{"formula": "ReO3-type calcium hexafluorozirconate", "xc": "r2SCAN with spin–orbit coupling", "coefficient α of the linear-in-k spin splitting in the conduction band [eV Å]": 0.00}
{"formula": "NaMnAs", "sg": "P4/nmm", "xc": "r2SCAN", "shear modulus of elasticity [GPa]": 28.4, "elastic modulus (E) [GPa]": 68.9, "Poisson's ratio (μ)": 0.22, "mass density [g/cc]": 4.13, "bulk modulus −V(∂P/∂V) [GPa]": 40.4, "universal anisotropic index": 0.28, "experiment": "density = 4.09 g/cm³ (Cu2Sb type, measured density)"}
{"formula": "C36H16N4O2", "sg": "No. 2", "xc": "r2SCAN+rVV10", "elastic constant C45 [GPa]": 3.5, "elastic constant C46 [GPa]": -0.6, "elastic constant C56 [GPa]": -6.1}
{"formula": "CaMg4Pd5", "sg": "P4/mmm", "xc": "r2SCAN", "unscreened intraband plasma energy [eV]": 5.92, "lowest unscreened intraband plasma energy over electric-field directions [eV]": 5.02, "−Re(ε)/Im(ε) at a wavelength of 633 nm": 1.1, "solar absorptance α_s (opaque) [%]": 26, "daylight transmittance of a 10 nm film [%]": 40, "spectral width of the hyperbolic regime [eV]": 0.00}
{"formula": "AgCs2F4Li", "sg": "No. 82", "xc": "HSE06", "calculated smallest direct gap [eV]": 4.71, "calculated E_gap with SO coupling [eV]": 4.63}
{"formula": "Zr2FePd9", "sg": "P4/mmm", "xc": "r2SCAN", "formation energy [eV atom⁻¹]": -0.62}
{"formula": "NiO6PtSn", "sg": "No. 102", "xc": "r2SCAN+U", "N(E_F) including spin-orbit coupling [per eV per atom]": 0.18}
{"formula": "CCl5Pr3", "sg": "No. 15", "xc": "r2SCAN+rVV10", "formation energy [eV atom⁻¹]": -2.19}
{"formula": "Ta2AuZn", "sg": "P4mm", "xc": "r2SCAN", "average volume per atom [Å³ per atom]": 16.7}
{"formula": "Ba2Ir4SbSn3", "sg": "No. 115", "xc": "r2SCAN", "remark": "metallic, and in good metals electrons carry most of the heat", "B/G": 3.09, "P-wave velocity V_P [km s⁻¹]": 3.78, "transverse speed of sound [km s⁻¹]": 1.80, "average sound speed v_avg [km s⁻¹]": 2.02, "T_D [K]": 211, "amorphous limit of the lattice thermal conductivity [W m-1 K-1]": 0.50}
{"formula": "CeK3S6U2", "sg": "No. 12", "xc": "r2SCAN+rVV10", "density of states effective mass for electrons [m₀]": 0.65, "effective density of states for electrons at T = 300 K [per cm³]": 1.3e+19, "CB1–CB2 separation within the CBM spin channel [eV]": 0.37, "E_CBM(opposite spin) − E_CBM [eV]": 0.40, "hole effective mass [m₀]": 2.4, "hole density-of-states effective mass [m₀]": 5.9}
{"formula": "MoNbRuV", "sg": "No. 99", "xc": "r2SCAN", "Nb 4d PDOS per atom integrated over occupied states": 4.1, "Nb 4d-band center vs. E_F (occupied states) [eV]": -2.96, "V 3d PDOS per atom integrated over occupied states": 3.8, "V 3d-band center vs. E_F (occupied states) [eV]": -2.27, "Mo 4d PDOS per atom integrated over occupied states": 5.3, "Mo 4d-band center vs. E_F (occupied states) [eV]": -2.49}
{"formula": "CaTa3S6", "sg": "P63/mcm", "xc": "r2SCAN", "average volume per atom [Å³ per atom]": 20.8}
{"formula": "BiS3Sc", "sg": "No. 11", "xc": "HSE06", "calculated electronic band gap [eV]": 1.81}
{"formula": "Bi2SnTi8", "sg": "No. 12", "case": "119Sn Mössbauer spectrum", "xc": "r2SCAN", "isomer shift at Sn nuclei (CaSnO3 or SnO2 standard) [mm/s]": 1.50, "Sn quadrupole splitting [mm/s]": 0.37, "electric field gradient V_zz at Sn [×10²¹ V/m²]": -3.93, "quadrupole asymmetry parameter for tin": 0.95}
{"formula": "KAl(SO4)2 (aluminum potassium sulfate)", "sg": "No. 12", "xc": "r2SCAN", "b-axis electron effective mass [m₀]": 0.53, "electron effective mass at 3° from the normal to the ab plane [m₀]": 0.55, "effective electron mass at 3° to the a direction [m₀]": 0.57}
{"formula": "CuCdAlS3", "sg": "Cm", "xc": "r2SCAN", "average Bader volume of Cu [Å³]": 14.1, "average Bader volume of Cd [Å³]": 19.6, "average Bader volume of Al [Å³]": 5.4, "average Bader volume of S [Å³]": 27.9}
{"formula": "NiSe2V", "sg": "No. 11", "xc": "r2SCAN", "Bader partial charge averaged over Ni sites [e]": 0.31, "Bader partial charge averaged over V sites [e]": 1.33, "Bader partial charge averaged over Se sites [e]": -0.82}
{"formula": "AuIn3Mg4", "sg": "No. 123", "xc": "r2SCAN", "reflection dip wavelength λ_dip [nm]": 440, "reflectivity at the dip [%]": 75}
{"formula": "InLa3NiS7", "sg": "No. 173", "xc": "r2SCAN", "centre of gravity of the occupied In 5s states with respect to the top of the valence band [eV]": -6.42, "In 5p PDOS per atom integrated over occupied states": 1.6, "S 3p PDOS per atom integrated over occupied states": 4.7, "centre of gravity of the occupied S 3p states with respect to the top of the valence band [eV]": -2.04}
{"formula": "AuIRb2", "sg": "No. 166", "xc": "r2SCAN+rVV10", "Bader partial charge averaged over Rb sites [e]": 0.80, "Bader partial charge averaged over Au sites [e]": -0.80, "Bader partial charge averaged over I sites [e]": -0.81}
{"formula": "Gd4Hf3O12", "sg": "No. 2", "xc": "r2SCAN", "spacing between the uppermost valence band and the next one of like spin [eV]": 0.03}
{"formula": "AgOsTh2", "sg": "No. 11", "xc": "r2SCAN", "electric field gradient V_zz at Ag [×10²¹ V/m²]": 11.1, "quadrupole asymmetry parameter for silver": 0.93}
{"formula": "Ag4GeSb3Sr2", "sg": "No. 115", "xc": "r2SCAN+rVV10", "worst-axis resistivity scaling figure of merit ρ_0 × λ [×10⁻¹⁶ Ω m²]": 85.2}
{"formula": "KCrF4", "sg": "Cmcm", "xc": "r2SCAN+U", "AFM ordering temperature (T_N) [K]": 32, "mean-field ordering temperature [K]": 82, "Weiss temperature [K]": -82, "energy width of the spin-wave spectrum [meV]": 14, "maximum magnon velocity v_max [km s⁻¹]": 7.0, "experiment": "KCrF4 (α, Pnma): Néel temperature = 4 K (neutron diffraction), Curie-Weiss temperature = -75 K (polycrystal, Curie-Weiss fit above 250 K, magnetic susceptibility)"}
{"formula": "ordered Ca2Ge0.5Si0.5", "sg": "No. 166", "xc": "r2SCAN", "elastic constant C11 [GPa]": 72.9, "elastic constant C12 [GPa]": 18.9, "elastic constant C13 [GPa]": 23.9, "elastic constant C33 [GPa]": 67.7, "elastic constant C44 [GPa]": 32.0, "elastic constant C14 [GPa]": 7.1}
{"formula": "C6H6MnN4S2", "sg": "No. 14", "xc": "HSE06", "calculated smallest direct gap [eV]": 4.47}
{"formula": "LaRh5SnP2", "sg": "P4/mmm", "xc": "r2SCAN", "real dielectric function ε_1(633 nm)": 4.2, "optical dielectric constant (imaginary part, 633 nm)": 17}
{"formula": "Pa2OF8", "sg": "C2/m", "xc": "r2SCAN", "average Bader volume of Pa [Å³]": 14.8, "average Bader volume of O [Å³]": 15.4, "average Bader volume of F [Å³]": 14.8}
{"formula": "Y5NiBi2", "sg": "Pnma", "xc": "r2SCAN+rVV10", "total spin magnetization with SOC [μB per formula unit]": 1.20}
{"formula": "Ag5BS4", "sg": "No. 59", "xc": "r2SCAN", "absorption cross section per particle volume (C_abs/V) for a small sphere immersed in water, 400 to 700 nm [μm²/μm³]": 7.8, "absorption cross section per particle volume (C_abs/V) for a small sphere immersed in water, 700 to 1350 nm [μm²/μm³]": 1.9}
{"formula": "FeGa5Ti", "sg": "No. 123", "xc": "r2SCAN", "Bader partial charge averaged over Ti sites [e]": 1.22, "Bader partial charge averaged over Fe sites [e]": -0.24, "Bader partial charge averaged over Ga sites [e]": -0.20}